DFT results

The reaction O-H* + MoCl5 → O-MoCl4* + HCl at a full inhibitor layer of 1,2,4-triazole (bound by triazole + OH* → C2H2N3* + H2O; 3.4 per nm²) on amorphous SiO2 with 4.1 OH per 100 Å² of surface (slab cell with a surface area of 1.45 nm²) was studied in r2SCAN+rVV10 (remark: not checked against measurements; one patch of a glass that a learned potential made; the slab has a lower form), where its transition-state energy relative to the separated reactants equals 2.10 eV, its reaction barrier from the adsorbed state equals 3.61 eV, its shift of the transition-state energy by the inhibitor, inhibited less uninhibited surface, each at its best site equals 2.51 eV, its reaction energy to the adsorbed products, relative to the separated reactants equals 0.40 eV and its ΔE, separated reactants → separated products equals 0.86 eV.
A surface Ga atom (bonded to 3 O, and to C of the adsorbate; 2.0 Å below the adsorbate-free surface's top heavy atom) beside reacted AlEt3 (split into C4H10Al (on O) and C2H5 (on Ga)) on a-InGaZnO4 functionalized with OH at 6.9 groups/nm² (surface coverage 0.86 nm⁻²) was studied in PBEsol ΔSCF on r2SCAN+rVV10 geometries (remark: its lab check passed, but had no case like this; one small patch, and a learned potential made the glass; the surface is metastable, as it has a lower form; other products may be lower), where its binding energy offset of the gallium 2p3/2 photoemission peak from the substrate's own peak equals -0.08 eV.